Computed values

r2SCAN predicts that C on O's site with added H near the interface of amorphous Al2O3 on β-Ga2O3(-201) (depth 3.4 Å in β-Ga2O3 (from interface 1)) (remark: one site in one model; a metastable level in HSE06; the passivant doesn't stay bonded at the defect; includes a wider rearrangement of the stack; an unsure charge correction; the same calculation in HSE06 missed its lab check) has a thermodynamic transition level ε(+5/+4) relative to the β-Ga2O3 VBM of 2.16 eV and a thermodynamic transition level ε(+4/+3) relative to the β-Ga2O3 VBM of 0.59 eV.